Computed values

Within r²SCAN, an O vacancy with added 2 F near the interface of SiO2 on the polar faces of GaN (0.7 Å deep in a-SiO₂ on Ga-face GaN (0001), interface 1) (remark: one site in one model; shallow levels aren't counted) is found to have a q (E_VBM ≤ EF ≤ E_CBM, GaN) of 0.00 e.
Within r²SCAN, an N vacancy near the pseudomorphic Al₀.₂₅Ga₀.₇₅N/GaN(0001) interface (1.0 Å inside Al₀.₂₅Ga₀.₇₅N, measured from interface 1 with the Ga-polar (0001) face of GaN, bonded to 4 Ga) (remark: one site in one model; shallow levels aren't counted) is found to have a q (E_VBM ≤ EF ≤ E_CBM, GaN) of 1 e.
an N dangling bond (backed by three Ga) with added H near the interface of Al2O3 on GaN(0001) (1.2 Å into the GaN from interface 2, the N face, (000-1), of GaN against Al2O3) was studied in HISS (remark: one site in one model; shallow levels aren't counted; a lower structure may be missing), where its q (E_VBM ≤ EF ≤ E_CBM, GaN) equals 0.00 e.
an N dangling bond (backed by three Ga) with O in place of the N near the interface of Si3N4 on the polar faces of GaN (d = 1.0 Å into GaN, interface 2: N-polar GaN(000-1)/Si₃N₄) was studied in HISS (remark: one site in one model; shallow levels aren't counted), where its q (E_VBM ≤ EF ≤ E_CBM, GaN) equals 0.00 e.
Within r²SCAN, an N vacancy near the pseudomorphic Al₀.₅Ga₀.₅N/GaN(0001) interface (interface 2: N-polar GaN(000-1) against Al₀.₅Ga₀.₅N, site 6.2 Å into GaN with 4 Ga neighbours) (remark: one site in one model; shallow levels aren't counted) is found to have a q (E_VBM ≤ EF ≤ E_CBM, GaN) of 1 e.